First-principles data

Task: estimate the PBEsol+D3(BJ) result for a neutral Al vacancy (site 6 of 6) in Al6P2As3Sb (Pmm2, orthorhombic) (24-atom simulation cell, with respect to the elemental phases) (remark: doubtful: it includes the strain energy of another functional's geometry).
Answer: formation enthalpy 2.8 eV

Task: estimate the BEEF-vdW result for TiW5Al2 (P-4m2).
Answer: electronic DOS in a window of about ±0.4 eV centered on the Fermi energy 0.566 states/eV per atom

Q: What does r²SCAN give for the (10-10) face of CaAuSb (P63mc, hexagonal) (4.0 Å thick film)?
A: The surface energy is 0.8 J/m2.

Q: What does vdW-DF2 give for Fe7Ni (P4/mmm, tetragonal)?
A: The atomic volume is 12 A^3/atom.

Q: What does HSE06 give for Sn3CuO4 (Amm2, orthorhombic)?
A: The electronic DOS in a window of about ±0.2 eV centered on the Fermi energy is 0.154 states/eV per atom.

Task: estimate the r²SCAN result for Na at the Ti position in B2 TiRu (12.5% Na-doped).
Answer: electronic DOS in a window of about ±0.4 eV centered on the Fermi energy 0.454 states/eV per atom

Task: estimate the HISS result for YMg7C8N16 (C2/m, monoclinic) (middle pair) (remark: doubtful).
Answer: theoretical largest gap near EF 2.574 eV

Q: What does HSE06 give for the (110) face of Ga2SiS (I-42d, tetragonal) (11.7 Å thick film)?
A: The theoretical band gap is 1.6 eV.

Q: What does HSE06 give for the (100) face of Pt8In (I4/mmm, tetragonal) (8.4 Å thick film)?
A: The work function Φ is 5.3 eV.

Q: What does r2SCAN+rVV10 give for the (11-20) face of Co3Cu4 (R3m, rhombohedral) (5.0 Å thick film)?
A: The work function Φ is 4.5 eV.

Q: What does optB88-vdW give for ordered Ba0.5Sr0.5AgZn (P-3m1, trigonal)?
A: The electronic DOS in a window of about ±0.4 eV centered on the Fermi energy is 0.669 states/eV per atom.

Task: estimate the MACE-MPA-0 (machine-learned potential) result for the (10-10) face of BaRhPt2Ga4 (R-3m, rhombohedral) (3.7 Å thick film).
Answer: surface energy 0.9 J/m2

Task: estimate the LDA result for Sn3Pt2S10 (C2/m, monoclinic).
Answer: theoretical smallest direct gap 1.408 eV

Task: estimate the SOGGA result for Ca2CuAgTe2F2 (P-4m2, tetragonal) (remark: doubtful: it includes the strain energy of another functional's geometry).
Answer: mixing energy relative to CaCuTeF and CaAgTeF in the P4/nmm structure 21.11 meV atom⁻¹

Task: estimate the HSE12s result for CdZn3S3Te (Cm).
Answer: theoretical band gap 1.3 eV

Task: estimate the optPBE-vdW result for Cr at the S position in GaS (R-3m, rhombohedral) (25% Cr-doped).
Answer: theoretical highest occupied to lowest unoccupied eigenvalue gap 0.000 eV

Task: estimate the optB88-vdW result for the neutral Cu interstitial in NaLa2TlTe4 (P2/m, monoclinic) (32-atom simulation cell, with respect to the elemental phases) (remark: doubtful: it includes the strain energy of another functional's geometry).
Answer: formation enthalpy 1.3 eV

Task: estimate the MACE-MPA-0 (machine-learned potential) result for a neutral Pt vacancy (10-fold site) in HfPtAl (P-62c, hexagonal) (36-atom simulation cell, with respect to the elemental phases).
Answer: formation enthalpy 4.0 eV

Q: What does r²SCAN give for ordered Ta0.75Nb0.25P (Imm2, orthorhombic)?
A: The a is 3.320 Å, the lattice parameter b is 13.27 Å and the lattice constant c is 5.751 Å.

Task: estimate the PBEsol result for Ta at the Zn position in orthorhombic ZnSiN2 (substituted fraction x = 1/8).
Answer: theoretical highest occupied to lowest unoccupied eigenvalue gap 0.000 eV

Task: estimate the PBEsol result for the (0001) face of hexagonal Ho2O3 (11.5 Å thick film) (remark: not the ground state).
Answer: surface energy 1.2 J/m2

Q: What does PBEsol give for NiTeS2 (R-3m, rhombohedral)?
A: The enthalpy of formation is -0.2 eV atom⁻¹.

Task: estimate the PET-OMat-S (machine-learned potential) result for Sc2Te (I4/mmm).
Answer: atomic volume 23 A^3/atom

Task: estimate the r²SCAN result for a neutral Al vacancy (site 1 of 2) in ScAl5N6 (P31m, trigonal) (36-site supercell).
Answer: theoretical largest gap near EF 2.729 eV and theoretical highest occupied to lowest unoccupied eigenvalue gap 0.609 eV